{"compound": "AuCuPd2V6", "space_group": "Amm2, #38", "method": "DFT (PBEsol)", "mean atomic volume [Å³/atom]": 13.6}
{"compound": "Zr2TiHfS6Se2", "space_group": "Cm, #8", "method": "DFT (r2SCAN)", "remark": "doubtful: it includes the strain energy of another functional's geometry", "ΔH_mix relative to HfZrS3Se (Pm) and TiZrS3Se (Pm) [meV per atom]": 3.816}